Computed values

TbRh2B2C (I4/mmm) / DFT-r2SCAN / electrons per atom (filled shells, Tb 5d): 1.8 / band centre from the Fermi level (filled shells, Tb 5d): -3.21 eV / electrons per atom (filled shells, Rh 4d): 8.2 / band centre from the Fermi level (filled shells, Rh 4d): -2.68 eV / electrons per atom (filled shells, B 2p): 2.4 / band centre from the Fermi level (filled shells, B 2p): -4.55 eV